β-trisilicon tetranitride, P dopant on a Si site complexed with an interstitial O atom (P_{Si}–O_{i}), charge -1, Cs symmetry, further mode above the host's phonon bands: the only one, largest on an N with 2 Si as neighbours / DFT (r2SCAN) / wave number within the harmonic approximation 1217 cm-1
diamond cubic Si in Fd-3m, In on Si's site next to interstitial O, charge 0, Cs symmetry, local vibrational mode: the 2nd highest of 2, mostly of atoms other than the defect's O / RPBE at r²SCAN's lattice / ω_harm (64-site cell, 1 k-point) 598 cm-1
diamond-cubic Ge in Fd-3m, vacancy of Ge next to interstitial H, at the measured lattice, charge -3, C3v symmetry, local vibrational mode: the highest of 2, mainly a stretch of Ge-H / DFT (PBEsol) (remark: the cell may be too small) / ω_harm (64-site cell, 1 k-point) 1782 cm-1
α-Al2O3 in R-3c, Cl on O's site next to interstitial H, charge 0, C1 symmetry, local vibrational mode: the highest of 3, an asymmetric Al-H-Al stretch / HSE06 at r²SCAN's lattice (remark: rough, as the stretch pulls hard on its neighbours) / ω_harm (80-site cell, 1 k-point) 2498 cm-1
GaN(0001) with 0.75 ML NH2 and 0.25 ML NH3 on the top-layer Ga atoms, band of the symmetric N-H stretch of weakly hydrogen-bonded NH2 bonded to Ga (6 modes per cell), cell covering 1.0 square nanometres / rev-vdW-DF2 (remark: the slab has an unscreened polarization field) / harmonic vibrational frequency (intensity-weighted average) 3339 cm-1
SiO2(101) (α-cristobalite, 4.9 single silanols/nm²), band of the bend of OH bonded to Hf and Si (one mode per cell) at the reacting site before the step O-HfCl3* + H2O → O-HfCl2(OH)* + HCl (earlier: HfCl4 binds at O-H and loses Cl as HCl), cell covering 1.6 square nanometres / rev-vdW-DF2 (remark: such values missed their lab check in r2SCAN+rVV10) / wave number (harmonic) 1124 cm-1
sinoite (disilicon dinitride oxide), vacant O site complexed with an interstitial H atom (Va_{O}–H_{i}), charge -1, C1 symmetry, local vibrational mode: the highest of 2, mainly a stretch of Si-H / RPBE at r²SCAN's lattice / wave number within the harmonic approximation 1875 cm-1
m-zirconium(IV) oxide, Al dopant on a Zr site complexed with an interstitial H atom (Al_{Zr}–H_{i}), charge -2, C1 symmetry, local vibrational mode: the 2nd highest of 3 / HSE06 at r²SCAN's lattice / ω_harm (72-site cell, 1 k-point) 1337 cm-1
gaseous RuCl2Br⁻, quintet, anion of: bromodichlororuthenium / ωB97X-D3(BJ) / ω_1 (harmonic, 6 modes in ascending order) 56 cm-1 / ω_2 (harmonic, 6 modes in ascending order) 65 cm-1 / ω_3 (harmonic, 6 modes in ascending order) 79 cm-1 / ω_4 (harmonic, 6 modes in ascending order) 220 cm-1 / ω_5 (harmonic, 6 modes in ascending order) 308 cm-1 / ω_6 (harmonic, 6 modes in ascending order) 322 cm-1
sphalerite-type ZnS(110) with a 2:1 mix of molecular and dissociated (SH + H) H2S, totaling one molecule per surface Zn, band of the S-H stretch of SH2 bonded to Zn (the 2nd highest in wavenumber of 6 such; 3 modes per cell), cell covering 1.2 square nanometres / rev-vdW-DF2 / harmonic vibrational frequency (intensity-weighted average) 2329 cm-1
F-covered amorphous HfO2 (6.7 F nm⁻²), band of the skeletal bend at Hf bonded to five F and O (mixed with the skeletal bend at Hf bonded to two F and four O; 2 modes per cell), cell covering 1.2 square nanometres / DFT (PBEsol) (remark: such values missed their lab check in r2SCAN+rVV10; one small patch, and a learned potential made the glass; less sure, as it couples to atoms that were held) / harmonic vibrational frequency (intensity-weighted average) 487 cm-1
gaseous InF3, name: indium trifluoride / ωB97X-D3(BJ) / ω_1 (harmonic, 6 modes in ascending order) 120 cm-1 / ω_2 (harmonic, 6 modes in ascending order) 123 cm-1 / ω_3 (harmonic, 6 modes in ascending order) 146 cm-1 / ω_4 (harmonic, 6 modes in ascending order) 610 cm-1 / ω_5 (harmonic, 6 modes in ascending order) 641 cm-1 / ω_6 (harmonic, 6 modes in ascending order) 641 cm-1
bixbyite In2O3 in Ia-3, Al on In's site next to C on O's site, charge +4, C1 symmetry, local vibrational mode: the 3rd highest of 7 found about its light atoms / RPBE at r²SCAN's lattice (remark: its lab check passed, but had no case like this; further local modes may be missing) / wave number within the harmonic approximation 800 cm-1
tetragonal rutile tin(IV) oxide, In dopant on a Sn site complexed with an interstitial H atom (In_{Sn}–H_{i}), charge 0, C1 symmetry, local vibrational mode: the 3rd highest of 3, a bend or wag of H across its bond to O / RPBE at r²SCAN's lattice (remark: may lie within the host's longitudinal optical band) / wave number within the harmonic approximation 858 cm-1
clean (0001) surface of cobalt, band of the Co-S stretch of S bonded to C and three Co (mixed with the motion of the slab's own bonds; one mode per cell) at the reacting site after the step EtSH → SEt* + H* (EtSH dissociates at a bond to H), cell covering 0.8 square nanometres / DFT (PBEsol) (remark: such values missed their lab check in r2SCAN+rVV10; the product may have lower forms) / wave number (harmonic) 343 cm-1
h-boron nitride in P63/mmc, Mg dopant on a B site complexed with an interstitial H atom (Mg_{B}–H_{i}), at the measured lattice, charge 0, Cs symmetry, local vibrational mode: the only one, mainly a stretch of N-H / hybrid DFT (HSE06) / wave number within the harmonic approximation 3399 cm-1
gaseous ReO2H⁻, doublet, anion of: hydridodioxorhenium / ωB97X-D3(BJ) / ω_1 (harmonic, 6 modes in ascending order) 258 cm-1 / ω_2 (harmonic, 6 modes in ascending order) 269 cm-1 / ω_3 (harmonic, 6 modes in ascending order) 695 cm-1 / ω_4 (harmonic, 6 modes in ascending order) 949 cm-1 / ω_5 (harmonic, 6 modes in ascending order) 1021 cm-1 / ω_6 (harmonic, 6 modes in ascending order) 1962 cm-1
hydroxylated β-Ga2O3(010) (5.8 terminal OH/nm², 5.8 bridging OH/nm²), band of the bend of OH bonded to two Ga (the highest in wavenumber of 6 such; 2 modes per cell), cell covering 1.4 square nanometres / DFT (PBEsol) (remark: such values missed their lab check in r2SCAN+rVV10) / harmonic vibrational frequency (intensity-weighted average) 1298 cm-1
gaseous GaClBr2⁺, doublet, cation of: dibromochlorogallium / ωB97X-D3(BJ) / ω_1 (harmonic, 6 modes in ascending order) 81 cm-1 / ω_2 (harmonic, 6 modes in ascending order) 103 cm-1 / ω_3 (harmonic, 6 modes in ascending order) 127 cm-1 / ω_4 (harmonic, 6 modes in ascending order) 231 cm-1 / ω_5 (harmonic, 6 modes in ascending order) 288 cm-1 / ω_6 (harmonic, 6 modes in ascending order) 537 cm-1
gaseous SnF3⁻, singlet, anion of: tin trifluoride / ωB97X-D3(BJ) / ω_1 (harmonic, 6 modes in ascending order) 166 cm-1 / ω_2 (harmonic, 6 modes in ascending order) 168 cm-1 / ω_3 (harmonic, 6 modes in ascending order) 209 cm-1 / ω_4 (harmonic, 6 modes in ascending order) 488 cm-1 / ω_5 (harmonic, 6 modes in ascending order) 488 cm-1 / ω_6 (harmonic, 6 modes in ascending order) 522 cm-1
zinc-blende SiGe in F-43m, interstitial O, an ordered alloy, charge 0, Cs symmetry, local vibrational mode: the highest of 2, mainly a stretch of Si-O / PBEsol at r²SCAN's lattice / ω_harm (64-site cell, 1 k-point) 973 cm-1
gaseous Bi(NH2)⁻, doublet, anion of: amidobismuth / ωB97X-D3(BJ) / ω_1 (harmonic, 6 modes in ascending order) 457 cm-1 / ω_2 (harmonic, 6 modes in ascending order) 584 cm-1 / ω_3 (harmonic, 6 modes in ascending order) 775 cm-1 / ω_4 (harmonic, 6 modes in ascending order) 1550 cm-1 / ω_5 (harmonic, 6 modes in ascending order) 3522 cm-1 / ω_6 (harmonic, 6 modes in ascending order) 3615 cm-1
diamond (111) face with all top-layer carbon atoms singly terminated by hydrogen, band of the C-H stretch of CH bonded to three C (one mode per cell) at the reacting site before the step C-H* + HfCl4 → C-HfCl3* + HCl, cell covering 0.9 square nanometres / rev-vdW-DF2 / wave number (harmonic) 2838 cm-1
CN⁻(aq), singlet; ligand, in any protonation state: cyanide / B3LYP-D4/C-PCM with no outer waters / harmonic wavenumber 2163 cm-1